Calculated properties

| Crystal | System | Method | Remark | Result |
|---|---|---|---|---|
| H-decorated O vacancy near the interface of amorphous Al2O3 on amorphous InGaZnO4 | 5.1 Å into the amorphous Al2O3 from interface 1 | DFT-HSE06 | one site in one model; a nearby site is lower; a lower state of another sort isn't counted; a lower structure may be missing; the passivant doesn't stay bonded at the defect; not checked against measurements | Eb(H) at EF = EV of a-InGaZnO4 (vs. free H atom, Eb > 0 means bound) 5.75 eV; energy required to remove the H atom to a free atom, with the Fermi level at midgap of amorphous InGaZnO4 4.44 eV; energy required to remove the H atom to a free atom, with the Fermi level at the CBM of amorphous InGaZnO4 3.13 eV |
| O dangling bond (back-bonded to two Hf atoms) with added H near the amorphous HfO2/monolayer WSe2 interface | 1.4 Å into the amorphous HfO2 from interface 2 | HISS | one site in one model; a lower structure may be missing; not checked against measurements | E_bind of H (isolated-atom reference, positive = stable against loss of the atom), same charge 0 with and without the atom 5.48 eV; binding energy (positive if bound) relative to a free H atom (Fermi level at the VBM of monolayer WSe2) 4.30 eV; binding energy (positive if bound) relative to a free H atom (Fermi level at mid-gap of monolayer WSe2) 3.39 eV; binding energy (positive if bound) relative to a free H atom (Fermi level at the CBM of monolayer WSe2) 2.48 eV |
| an O vacancy with added H near the interface of amorphous HfO2 on amorphous InGaZn4O7 | 2.7 Å into the amorphous InGaZn4O7 from interface 1 | DFT-r2SCAN | one site in one model; not checked against measurements | E_bind of H (isolated-atom reference, positive = stable against loss of the atom), same charge +1 with and without the atom 3.30 eV |
| Al on Zn's site with added H near the interface of amorphous Al2O3 on amorphous InGaZn4O7 | 0.1 Å into the amorphous InGaZn4O7 from interface 1 | DFT-HSE06 | one site in one model; the passivant doesn't stay bonded at the defect; its depth differs with its charge; not checked against measurements | Eb(H) at EF = EV of a-InGaZn4O7 (vs. free H atom, Eb > 0 means bound) 5.05 eV; energy required to remove the H atom to a free atom, with the Fermi level at midgap of amorphous InGaZn4O7 3.81 eV; energy required to remove the H atom to a free atom, with the Fermi level at the CBM of amorphous InGaZn4O7 2.57 eV |
| an O vacancy with added H near the interface of amorphous HfO2 on amorphous InGa3Zn2O8 | 0.7 Å into the amorphous InGa3Zn2O8 from interface 1 | DFT-r2SCAN | one site in one model; includes a wider rearrangement of the stack; the passivant doesn't stay bonded at the defect; not checked against measurements | E_bind of H (isolated-atom reference, positive = stable against loss of the atom), same charge +1 with and without the atom 3.44 eV |
| Al on In's site with added H near the interface of amorphous HfO2 on amorphous In3GaZn2O8 | 1.5 Å into the amorphous In3GaZn2O8 from interface 1 | DFT-r2SCAN | one site in one model; the passivant doesn't stay bonded at the defect; its depth differs with its charge; not checked against measurements | E_bind of H (isolated-atom reference, positive = stable against loss of the atom), same charge +1 with and without the atom 4.71 eV; Eb(H) at EF = EV of a-In3GaZn2O8 (vs. free H atom, Eb > 0 means bound) 4.57 eV; energy required to remove the H atom to a free atom, with the Fermi level at midgap of amorphous In3GaZn2O8 3.98 eV; energy required to remove the H atom to a free atom, with the Fermi level at the CBM of amorphous In3GaZn2O8 3.39 eV |
| N on O's site with added H near the interface of amorphous SiO2 on amorphous InGaZnO4 (model 2) | 1.5 Å into the amorphous InGaZnO4 from interface 1 | DFT-HSE06 | one site in one model; the passivant doesn't stay bonded at the defect; not checked against measurements | E_bind of H (isolated-atom reference, positive = stable against loss of the atom), same charge +1 with and without the atom 3.09 eV |
| an O vacancy with added H near the interface of amorphous Al2O3 on amorphous InGa3Zn2O8 | 1.2 Å into the amorphous Al2O3 from interface 1 | HISS | one site in one model; a nearby site is lower; a lower state of another sort isn't counted; includes a wider rearrangement of the stack; a lower structure may be missing; the passivant doesn't stay bonded at the defect; its depth differs with its charge; not checked against measurements | Eb(H) at EF = EV of a-InGa3Zn2O8 (vs. free H atom, Eb > 0 means bound) 6.12 eV; energy required to remove the H atom to a free atom, with the Fermi level at midgap of amorphous InGa3Zn2O8 4.22 eV |
| H-decorated O vacancy near the interface of amorphous HfO2 on amorphous In2O3 | 5.4 Å into the amorphous HfO2 from interface 1 | DFT-r2SCAN | one site in one model; a nearby site is lower; a lower state of another sort isn't counted; a lower structure may be missing; the passivant doesn't stay bonded at the defect; includes a wider rearrangement of the stack; not checked against measurements | Eb(H) at EF = EV of a-In2O3 (vs. free H atom, Eb > 0 means bound) 5.69 eV; energy required to remove the H atom to a free atom, with the Fermi level at midgap of amorphous In2O3 5.13 eV; energy required to remove the H atom to a free atom, with the Fermi level at the CBM of amorphous In2O3 4.57 eV |
| near-interface O vacancy with H incorporated in an amorphous Al2O3/bixbyite In2O3(001) stack | 0.1 Å into the amorphous Al2O3 from interface 1 | DFT-HSE06 | one site in one model; a nearby site is lower; a lower state of another sort isn't counted; a lower structure may be missing; the passivant doesn't stay bonded at the defect; not checked against measurements | E_bind of H (isolated-atom reference, positive = stable against loss of the atom), same charge +2 with and without the atom 2.72 eV; Eb(H) (isolated-atom reference, EF = EV of bixbyite In2O3, positive if bound) 5.26 eV; Eb vs. free H atom (EF = Ev + Eg/2 in bixbyite In2O3, > 0 if bound) 3.95 eV; energy gain on capture of a neutral H atom from vacuum (Fermi level at the CBM of In2O3 in the bixbyite structure, positive if exothermic) 3.00 eV |
| C on Si's site with added H near the interface of SiO2 on Si(001) | 3.8 Å into the Si from interface 1 | HISS | one site in one model; not checked against measurements | E_bind of H (isolated-atom reference, positive = stable against loss of the atom), same charge 0 with and without the atom 2.02 eV; binding energy relative to an isolated H atom with the Fermi level at the Si valence band maximum (positive = bound) 2.02 eV; binding energy relative to an isolated H atom with the Fermi level at Si midgap (positive = bound) 2.02 eV; H binding energy with respect to the isolated atom, Fermi energy at the conduction-band edge of Si (positive if binding is favourable) 2.10 eV |
| near-interface Si dangling bond (three Si–C back bonds) in SiO2/4H-SiC(11-20) after H addition | 0.8 Å into the 4H-SiC from interface 2 | DFT-r2SCAN | one site in one model; a lower structure may be missing; the same calculation in HSE06 missed its lab check | E_bind of H (isolated-atom reference, positive = stable against loss of the atom), same charge 0 with and without the atom 3.69 eV; H binding energy EB w.r.t. the free atom in the p-type limit (EF at the VBM of 4H-SiC, positive means bound) 2.45 eV; energy gain on capture of a neutral H atom from vacuum (Fermi level at the centre of the 4H-SiC gap, positive if exothermic) 3.69 eV; energy cost of removing the bound H as a free atom with EF at the conduction band edge of 4H-SiC 3.66 eV |
| W_In with added H near the a-Al2O3/a-In3GaZn2O8 interface | 0.3 Å into the amorphous In3GaZn2O8 from interface 1 | DFT-HSE06 | one site in one model; not checked against measurements | E_bind of H (isolated-atom reference, positive = stable against loss of the atom), same charge +3 with and without the atom 1.68 eV; E_bind of H (isolated-atom reference, positive = stable against loss of the atom), same charge +2 with and without the atom 2.52 eV; Eb(H) at EF = EV of a-In3GaZn2O8 (vs. free H atom, Eb > 0 means bound) 4.19 eV; energy required to remove the H atom to a free atom, with the Fermi level at midgap of amorphous In3GaZn2O8 3.05 eV; energy required to remove the H atom to a free atom, with the Fermi level at the CBM of amorphous In3GaZn2O8 1.92 eV |
| Si dangling bond (backed by two Ge and one Si) with added H near the interface of HfO2/SiO2 on Si0.75Ge0.25(001) strained to Si | 0.6 Å into the Si0.75Ge0.25 from interface 4, the lower (001) face of Si0.75Ge0.25 against SiO2 | HISS | one site in one model; a lower structure may be missing; the same calculation in HSE06 missed its lab check | E_bind of H (isolated-atom reference, positive = stable against loss of the atom), same charge 0 with and without the atom 3.40 eV; Eb vs. free H atom (EF = EV of Si0.75Ge0.25, positive when bound) 3.40 eV; H binding energy Eb (free-atom reference, positive if bound, EF at Si0.75Ge0.25 midgap) 3.40 eV; energy cost of removing the bound H as a free atom with EF at the conduction band edge of Si0.75Ge0.25 3.03 eV |
| Ga dangling bond (backed by two As and one O) with added H near the interface of Al2O3 on Ga-terminated GaAs(001) | 0.5 Å into the GaAs from interface 2, the lower cation-terminated (001) face of GaAs against Al2O3 | HISS | one site in one model; a lower structure may be missing; not checked against measurements | E_bind of H (isolated-atom reference, positive = stable against loss of the atom), same charge 0 with and without the atom 3.34 eV; Eb vs. free H atom (EF = EV of GaAs, positive when bound) 2.29 eV; H binding energy Eb (free-atom reference, positive if bound, EF at GaAs midgap) 3.10 eV; energy cost of removing the bound H as a free atom with EF at the conduction band edge of GaAs 3.06 eV |